Calculated properties

According to PET-OMat-S (machine-learned potential), Pb7SnSe8 (space group P4/mmm) has a shear modulus (Hill average) of 22.46 GPa, a Young's modulus (Hill average) of 57.36 GPa, an elastic constant C11 of 107.0 GPa, an elastic constant C12 of 10.64 GPa, an elastic constant C13 of 10.65 GPa and an elastic constant C33 of 107.4 GPa.

According to PBEsol, trigonal MgCd$_2$O$_3$ (space group P$\bar{3}$m1) (+1.5% isotropic strain within the (0001) plane) has a theoretical band gap of 0.54 eV.

At the PBEsol level, tetragonal MgO (space group P4$_2$/mnm) (-0.5% axial strain in the [110] direction) shows an energy relative to the unstrained cell of 0.163 meV/atom and a uniaxial stress, positive in tension of -0.656 GPa.

At the PET-OMat-S (machine-learned potential) level, rhombohedral V$_2$ZnN (space group R$\bar{3}$m) shows a shear modulus (Hill average) of 79.24 GPa, a Young's modulus (Hill average) of 200.1 GPa, an elastic constant C11 of 269.1 GPa, an elastic constant C12 of 59.11 GPa, an elastic constant C13 of 94.91 GPa and an elastic constant C33 of 227.4 GPa.

At the HSE06 level, monoclinic PtPdIn (space group C2/m) (shear strain of +5.4% between the [010] and [001] directions) shows a density of states within about 0.2 eV of the Fermi level of 0.247 states/eV per atom, an energy relative to the unstrained cell of 9.997 meV/atom and a shear stress of 3.596 GPa.

According to EAM (force field), ZrNiAuAl (space group P-3m1) has a bulk modulus of 109 GPa.

According to HSE06, orthorhombic Ag$_5$Au (space group Pmmm) has a formation energy of -0.03 eV per atom.

At the PBEsol level, tetragonal Rb$_2$CaMgSb$_2$ (space group P$\bar{4}$m2) shows an elastic constant C33 of 31.98 GPa, an elastic constant C44 of 8.41 GPa, a Poisson's ratio (Hill average) of 0.261, a longitudinal speed of sound in a polycrystal of 3.181 km/s, a transverse speed of sound in a polycrystal of 1.808 km/s and an elastic Debye temperature of 180.9 K.

According to LDA, monoclinic Sr$_2$Sb$_2$O$_5$ (space group C2/m) (remark: doubtful: it relaxed to a cell whose proportions differ from the given one's by over 8%) has a formation energy of -2.29 eV per atom.

According to r2SCAN, tetragonal Hf$_4$RhZn (space group P4/mmm) has a lattice constant a of 3.251 Å, a lattice constant c of 10.82 Å, a density of 12.81 g/cm³, a mean distance to the nearest neighbour of 2.857 Å and a mean distance from Rh to its 8 nearest neighbours of 2.823 Å.

At the Stillinger-Weber (force field) level, rhombohedral Hg$_7$Se$_2$Te$_5$ (space group R3m) (remark: without LO-TO splitting) shows a highest zone-center phonon of 203 cm⁻¹.

According to r2SCAN, tetragonal In$_4$SnS$_3$ (space group I4/mmm) (in the unit cell of In$_4$GeS$_3$) has a lowest optical phonon at the zone centre (negative if imaginary) of 38.03 cm⁻¹.